Computed values

gas-phase ion-pair formation e⁻ + SiMeF2 → SiMeF⁺ + F⁻ + e⁻ / ωB97M-V//ωB97X-D3(BJ) (remark: not checked against measurements) / thermochemical threshold energy at 0 K: 10.48 eV
dissociation of an isolated C6HF5 molecule into C6F5 and H⁻ upon capture of a free electron, parent molecule: pentafluorobenzene / B2GP-PLYP-D3(BJ)//ωB97X-D3(BJ) (remark: not checked against measurements) / thermochemical threshold energy at 0 K: 4.56 eV
SiCl3⁻ formation from gaseous Co(SiCl3)(CO)2 by electron-induced ion-pair dissociation, leaving Co(CO)2⁺ / B2GP-PLYP-D3(BJ)//ωB97X-D3(BJ) (remark: not checked against measurements; a ground state's spin is unsure) / thermochemical threshold energy at 0 K: 6.23 eV
gas-phase dissociative ionization e⁻ + SnCl3(OSiMe3) → SnCl2(OSiMe3)⁺ (rearranged) + Cl + 2 e⁻ / PBE0-D3(BJ)//ωB97X-D3(BJ) (remark: not checked against measurements) / thermochemical threshold energy at 0 K: 10.33 eV
gas-phase dissociative electron attachment e⁻ + Hf(NMe2)3(OMe) → Hf(NMe2)2(OMe)⁻ + NMe2 / r2SCAN-D4//ωB97X-D3(BJ) (remark: not checked against measurements) / thermochemical threshold energy at 0 K: 3.73 eV
the gas-phase dissociative ionization e⁻ + NiF(dmap) → Ni(dmap)⁺ + F + 2 e⁻, dmap: 1-dimethylamino-2-propoxo / r2SCAN-D4//ωB97X-D3(BJ) (remark: not checked against measurements) / thermochemical threshold energy at 0 K: 11.67 eV
dissociative ionization of gas-phase AlH2(NiPr2) by electron impact to give AlH(NiPr2)⁺ + H + 2e⁻ / B2GP-PLYP-D3(BJ)//ωB97X-D3(BJ) (remark: not checked against measurements) / thermochemical threshold energy at 0 K: 9.40 eV
the gas-phase ion-pair formation e⁻ + SbMe2(SMe) → SbMe(SMe)⁺ + CH3⁻ + e⁻ / CCSD(T)//ωB97X-D3(BJ) (remark: not checked against measurements) / thermochemical threshold energy at 0 K: 9.34 eV
dissociative ionization of gas-phase Sn(O)H by electron impact to give SnO⁺ + H + 2e⁻ / PBE0-D3(BJ)//ωB97X-D3(BJ) (remark: not checked against measurements) / thermochemical threshold energy at 0 K: 10.30 eV
gas-phase ion-pair formation e⁻ + MgCp(SMe) → Mg(SMe)⁺ + Cp⁻ + e⁻ / r2SCAN-D4//ωB97X-D3(BJ) (remark: not checked against measurements) / thermochemical threshold energy at 0 K: 8.85 eV
OH⁻ formation from gaseous GeF2(OH)2 by electron-induced ion-pair dissociation, leaving GeF2(OH)⁺ / ωB97M-V//ωB97X-D3(BJ) (remark: not checked against measurements) / thermochemical threshold energy at 0 K: 11.90 eV
H⁻ + BBr2⁺ ion-pair channel of gas-phase BHBr2 under electron impact / B2GP-PLYP-D3(BJ)//ωB97X-D3(BJ) (remark: not checked against measurements) / thermochemical threshold energy at 0 K: 10.88 eV